DFT results

Q: What does r2SCAN give for a (110)-oriented cubic NiAlP surface (F-43m) (15.4 Å thick)?
A: The electronic DOS in a window of about ±0.2 eV centered on the Fermi energy is 0.182 states/eV per atom.

Q: What does r2SCAN give for InAl5As2Sb4 (P3m1)?
A: The unit-cell parameter a is 4.293 Å and the c-axis lattice parameter is 21.10 Å.

Task: estimate the PET-OMat-S (machine-learned potential) result for a neutral Pt-on-Cu antisite (next to 9 Cu and 4 Pt) in PtAgCu3 (I4mm) (25-atom cell, from the pure elements).
Answer: defect formation energy 0.01 eV

Task: estimate the LMBJ result for Pb substituting for Al in Al2O3 (Pbcn) (1 in 16).
Answer: total spin moment per cell 1 Bohr magnetons and maximum site-projected spin moment 0.361 Bohr magnetons

Task: estimate the MACE-MPA-0 (machine-learned potential) result for a neutral Li-site vacancy in tetragonal LiZr3 (I4/mmm) (32-atom host supercell, Zr-rich regime).
Answer: defect formation energy 2.27 eV

Q: What does r2SCAN give for a (100)-oriented orthorhombic InAlPAs surface (Pmm2) (10.2 Å thick)?
A: The ionization potential is 5.46 eV.

Q: What does HSE06 give for a (010)-oriented monoclinic RbGaP surface (C2/m) (9.9 Å thick)?
A: The calculated direct band gap is 1.192 eV.

Q: What does LDA give for a 2D sheet of rhombohedral CrCl3 (2L)?
A: The maximum site-projected spin moment is 2.695 Bohr magnetons.

Q: What does HSE06 give for hexagonal Pt2Ni12Si7 (P-6)?
A: The electronic DOS in a window of about ±0.4 eV centered on the Fermi energy is 0.275 states/eV per atom.

Q: What does PBEsol give for In substituting for Cd (site 2 of 3) in trigonal ordered Zn0.5Cd0.5Te (P3m1) (dopant: In, 16.7%)?
A: The calculated gap between the highest occupied and lowest unoccupied levels is 0.000 eV.

Task: estimate the PBE0@PBE result for a (001)-oriented wolframite-type MgWO4 surface (P2/c) (7.4 Å thick).
Answer: conduction band minimum below the vacuum level 3.17 eV

Task: estimate the v2-sregTM result for a (100)-oriented tetragonal PrMnSi surface (P4/nmm) (3.9 Å thick).
Answer: electronic DOS in a window of about ±0.2 eV centered on the Fermi energy 2.194 states/eV per atom, degree of spin polarisation around E_F 53.73 % and maximum site-projected spin moment 2.860 Bohr magnetons

Q: What does HSE06 give for tetragonal WPt6Ag (P4/mmm)?
A: The electronic DOS in a window of about ±0.4 eV centered on the Fermi energy is 0.473 states/eV per atom.

Task: estimate the HSEsol result for Nb substituting for Sb in enargite-type Cu3SbS4 (1 of 4 replaced).
Answer: electronic DOS in a window of about ±0.4 eV centered on the Fermi energy 0.015 states/eV per atom

Q: What does rVV10 give for a 2D sheet of monoclinic VCl3 (C2/m) (2L)?
A: The net spin moment is 0.50 μB/atom.

Q: What does PBEsol give for tetragonal ScZrRuAg (P4mm)?
A: The electronic DOS in a window of about ±0.2 eV centered on the Fermi energy is 0.848 states/eV per atom, the average electron speed at the Fermi level is 3.397 10⁵ m/s, the Hill-averaged shear modulus G_H is 39.53 GPa, the Young's modulus (Voigt–Reuss–Hill average) is 107.1 GPa, the C11 is 206.7 GPa and the C12 is 75.84 GPa.

Task: estimate the HSE06 result for Zn substituting for Ag in cubic CaYAgCu (F-43m) (1 of 8 replaced).
Answer: electronic DOS in a window of about ±0.4 eV centered on the Fermi energy 0.622 states/eV per atom

Task: estimate the r2SCAN+rVV10 result for a (11-20)-oriented rhombohedral HgZn4STe4 surface (R3m) (8.5 Å thick).
Answer: ionization potential 5.48 eV

Q: What does PBEsol give for tetragonal Sc3Ru2Ni (P4/mmm)?
A: The volume per atom is 15.7 Å³/atom.

Q: What does r2SCAN+D3(BJ) give for a sheet of GeP (R3m) (3 layers) (remark: doubtful)?
A: The conduction band minimum below the vacuum level is 4.54 eV.

Q: What does PBEsol give for orthorhombic Al4Co4Ni4Cu3Ag (Immm)?
A: The electronic DOS in a window of about ±0.4 eV centered on the Fermi energy is 0.854 states/eV per atom, the degree of spin polarisation around E_F is -41.54 %, the maximum site-projected spin moment is 0.785 Bohr magnetons and the formation energy referenced to the Pmmm phases of AlCoNiCu and AlCoNiAg is 5.916 meV atom⁻¹.

Task: estimate the PBEsol result for monoclinic Ta6NbN7 (Pm).
Answer: electronic DOS in a window of about ±0.4 eV centered on the Fermi energy 0.075 states/eV per atom

Q: What does r2SCAN give for a neutral Rh vacancy in RhPd2Cu9 (P4/mmm) (48-atom cell)?
A: The average nearest-neighbor outward relaxation at the defect site is -0.048 Å and the maximum displacement of a host atom from its unrelaxed position is 0.060 Å.

Q: What does vdW-DF-cx give for W substituting for Mo (next to 2 Mo and 6 V) in rhombohedral V3Mo4 (R-3) (1 of 16 replaced) (remark: doubtful: it includes the strain energy of another functional's geometry)?
A: The substitution energy E_sub is 0.06 eV.

Task: estimate the MS-PBEl result for the (110) surface of HfGe (Cmcm) (10.4 Å film).
Answer: electronic DOS in a window of about ±0.2 eV centered on the Fermi energy 0.541 states/eV per atom

Q: What does BEEF-vdW give for a (110)-oriented monoclinic LaNb2O6 surface (C2/m) (14.7 Å thick)?
A: The ionization potential is 4.03 eV.

Q: What does PBEsol give for the (001) surface of Al2Ge2O7 (C2/c) (13.7 Å film)?
A: The surface energy γ is 1.21 J m⁻².

Q: What does HSEsol give for a (001)-oriented orthorhombic MgScNi surface (Cmcm) (9.4 Å thick)?
A: The electron work function is 3.47 eV.

Task: estimate the SOGGA11 result for Zr substituting for Nb in tetragonal Ti2NbSn (P4_2/mmc) (1 of 8 replaced).
Answer: electronic DOS in a window of about ±0.4 eV centered on the Fermi energy 1.400 states/eV per atom

Task: estimate the r2SCAN result for tetragonal Y2Ni2O5 (P4_2/m).
Answer: Hill-averaged shear modulus G_H 72.63 GPa, Young's modulus (Voigt–Reuss–Hill average) 191.2 GPa, C11 276.9 GPa, C12 121.3 GPa, C13 94.26 GPa and C33 402.4 GPa

Task: estimate the PBEsol result for Sr5N2Se2 (C2/m).
Answer: directional harmonic mean hole mass ⟨1/m_h*⟩⁻¹ 1.461 m_0, Hill-averaged shear modulus G_H 22.93 GPa, Young's modulus (Voigt–Reuss–Hill average) 59.34 GPa, maximum phonon frequency at Γ (simulation cell) 365.6 1/cm, Poisson's ratio from the Hill-averaged bulk and shear moduli 0.294 and isotropic aggregate V_P 4.193 km/s

Q: What does PBEsol give for a (110)-oriented tetragonal Ru2CoNi2Al5 surface (P4mm) (6.2 Å thick)?
A: The electronic DOS in a window of about ±0.2 eV centered on the Fermi energy is 0.602 states/eV per atom.